DFT results

Crystal & Symmetry & System & Theory & Result \\
\hline
Mg4Pt3AuGa2 & C2 & +2% biaxial strain in the (001) plane & HSE12s & mean density of states in a window of roughly ±0.2 eV centred on E$_{F}$ 0.264 states/eV per atom; E(ε) − E(0) 7.169 meV/atom; mean in-plane stress σ$_{∥}$ (positive = tensile) 3.258 GPa \\
LaRu$_{2}$Si$_{2}$B & P4/mmm & on the lattice of LaRu2Al2B & BEEF-vdW & mean density of states in a window of roughly ±0.2 eV centred on E$_{F}$ 0.502 states/eV per atom \\
VPbO$_{2}$ & R$\bar{3}$m & +2% uniaxial strain along [1-100] & DFT (r2SCAN) & mean density of states in a window of roughly ±0.2 eV centred on E$_{F}$ 0.453 states/eV per atom; avg. Fermi velocity v$_{F}$ 3.533 10⁵ m/s; degree of spin polarisation around E$_{F}$ 84.05 %; maximum spin magnetic moment on a single atom 1.598 μB; longitudinal stress in uniaxial tension (+) or compression (−) -2.282 GPa \\
ScGe2SbSe5 & P3m1 & - & rVV10 & mean density of states in a window of roughly ±0.2 eV centred on E$_{F}$ 0.206 states/eV per atom \\
anti-CdI2-type Ti$_{2}$O & P$\bar{3}$m1 & - & r2SCAN+D3(BJ)-ATM & mean density of states in a window of roughly ±0.2 eV centred on E$_{F}$ 0.320 states/eV per atom; avg. Fermi velocity v$_{F}$ 4.265 10⁵ m/s \\
hexagonal Ni$_{3}$N & - & - & hybrid DFT (HSE06) & mean density of states in a window of roughly ±0.2 eV centred on E$_{F}$ 0.329 states/eV per atom \\
ordered Mg$_{0.5}$Cd$_{1.5}$Pd & P6/mmm & - & MGGAC & mean density of states in a window of roughly ±0.2 eV centred on E$_{F}$ 0.385 states/eV per atom \\
NbAs & R3m & - & DFT (PBEsol) & mean density of states in a window of roughly ±0.2 eV centred on E$_{F}$ 0.541 states/eV per atom; avg. Fermi velocity v$_{F}$ 3.096 10⁵ m/s; ħω_p (directional average) 3.493 eV; unscreened plasma energy in the basal plane 4.022 eV; Drude plasma energy ħω_p along the c axis 2.062 eV; mean ρ$_{0}$ × λ over crystal directions 16.31 10⁻¹⁶ Ω m² \\
PdAuCuIn & Pmmm & - & DFT (r2SCAN) & mean density of states in a window of roughly ±0.2 eV centred on E$_{F}$ 0.371 states/eV per atom; avg. Fermi velocity v$_{F}$ 7.785 10⁵ m/s; ħω_p (directional average) 7.137 eV; mean ρ$_{0}$ × λ over crystal directions 9.739 10⁻¹⁶ Ω m² \\
Hf$_{2}$Ti$_{2}$O & P4/mmm & -1% uniaxial strain along [110] & rSCAN & mean density of states in a window of roughly ±0.2 eV centred on E$_{F}$ 0.725 states/eV per atom; E(ε) − E(0) 1.246 meV/atom; longitudinal stress in uniaxial tension (+) or compression (−) -2.266 GPa \\
L12 NbRu$_{3}$ & - & +2% uniaxial strain along [001] & SCAN+rVV10 & mean density of states in a window of roughly ±0.2 eV centred on E$_{F}$ 1.017 states/eV per atom; avg. Fermi velocity v$_{F}$ 5.112 10⁵ m/s; E(ε) − E(0) 5.067 meV/atom; longitudinal stress in uniaxial tension (+) or compression (−) 5.818 GPa \\
Al$_{4}$AsN$_{3}$ & P3m1 & - & DFT (PBEsol) & mean density of states in a window of roughly ±0.2 eV centred on E$_{F}$ 0.168 states/eV per atom \\